Simulation summary

## bare Ru(0001), etch step Cl2(g) → 2 Cl (each on 3 Ru) (Cl2 breaking its Cl-Cl bond), 1.01 nm² cell
RPBE//r2SCAN+rVV10 results
remark: not checked against measurements
energy of the product relative to the separated reactants: -4.09 eV